First-principles data

Y7FeI12 (yttrium iron iodide) (R-3) by r2SCAN+rVV10 -> mean Bader effective charge QB of Y 1.65 e, mean Bader effective charge QB of Fe -2.89 e, mean Bader effective charge QB of I -0.72 e
Rb3La2PaSe6 (rubidium lanthanum protactinium selenide) (C2/m) by r2SCAN+rVV10 -> mean Bader effective charge QB of Rb 0.78 e, mean Bader effective charge QB of La 1.80 e, mean Bader effective charge QB of Pa 2.01 e, mean Bader effective charge QB of Se -1.33 e
zinc molybdenum oxide (ZnMoO4) (C2/m) by DFT (r2SCAN) -> mean Bader effective charge QB of Zn 1.47 e, mean Bader effective charge QB of Mo 2.75 e, mean Bader effective charge QB of O -1.05 e
Ca4CdO5 (calcium cadmium oxide) (C2/m) by DFT (r2SCAN) -> mean Bader effective charge QB of Ca 1.53 e, mean Bader effective charge QB of Cd 1.17 e, mean Bader effective charge QB of O -1.46 e
Ti3Pt2In3 intermetallic (P-62m) by DFT (r2SCAN) -> mean Bader effective charge QB of Ti 1.37 e, mean Bader effective charge QB of Pt -1.69 e, mean Bader effective charge QB of In -0.24 e
Ba2Si2Te5 (Pna21) by r2SCAN+rVV10 -> mean Bader effective charge QB of Ba 1.41 e, mean Bader effective charge QB of Si 0.66 e, mean Bader effective charge QB of Te -0.83 e
Pd4Au3Bi2 (C2/m) by DFT (r2SCAN) -> mean Bader effective charge QB of Pd -0.16 e, mean Bader effective charge QB of Au -0.25 e, mean Bader effective charge QB of Bi 0.68 e
YMgIr intermetallic (Pnma) by DFT (r2SCAN) -> mean Bader effective charge QB of Y 1.64 e, mean Bader effective charge QB of Mg 1.48 e, mean Bader effective charge QB of Ir -3.12 e